crystal; system; theory; remark; result
amorphous SiO₂ with a surface OH density of 4.1 nm⁻²; "band of the antisymmetric C-H stretch of CH2 bonded to C and N (mixed with the symmetric C-H stretch of CH3 bonded to C; the higher in wavenumber of 2 such; one mode per cell) at the reacting site before the step (O)2Hf(NEtMe)2* + H2O → (O)2Hf(NEtMe)(OH)* + HNEtMe (earlier: Hf(NEtMe)4 binds at O-H and loses NEtMe as HNEtMe, then the grafted group loses NEtMe as HNEtMe to another O-H), supercell cross-section 1.5 nm²"; rev-vdW-DF2; one small patch, and a learned potential made the glass; bond length averaged over the stretching bonds 1.107 Å
amorphous InGaZnO4 with 6.9 OH per nm²; band of the Ga-O stretch of OH bonded to Ga (one mode per cell) at the reacting site after the step O-H* + SiMe3(NMe2) → O-SiMe3* + HNMe2, 1.2 nm² cell; r2SCAN+rVV10; "one small patch, and a learned potential made the glass; the product may have lower forms"; "bond length averaged over the stretching bonds 1.825 Å; Cartesian interatomic force constant along the bond 16.3 eV/Å²"